Computed values

r2SCAN+rVV10 run on monoclinic La6SeSi2Te3 (C2/m) (remark: metallic, and in good metals electrons carry most of the heat) finished: bulk over shear modulus = 1.79, longitudinal sound speed = 4.27 km/s, transverse sound speed = 2.41 km/s, mean sound speed = 2.68 km/s, Debye temperature = 252 K, minimum lattice thermal conductivity = 0.50 W/(m K)
r2SCAN run on tetragonal RhSrZr (P4/nmm) finished: mean Bader charge (Sr) = 1.22 e, mean Bader charge (Zr) = 1.24 e, mean Bader charge (Rh) = -2.46 e